Computed values

r²SCAN run on rutile GeO₂ (P42/mnm) doped with Mo on 4.17% of the Ge sites (1.5×10²¹ cm⁻³), non-SOC calculation, ordered array of neutral impurities, host at its undoped r2SCAN lattice constants (remark: not checked against measurements) finished: average energy of the next-to-lowest minority-spin Mo d band within the conduction band, from the valence band edge = 4.16 eV, bottom of the second-lowest minority-spin Mo d level in the conduction band above the valence band edge = 4.08 eV, top of the second-lowest minority-channel Mo d-like state in the conduction band above the VB edge = 4.33 eV, molybdenum (Mo) d level filling, second-lowest minority-spin level in the conduction band = 0.0 %, Mo-projected weight of the second-lowest minority-spin Mo d level in the conduction band = 66 %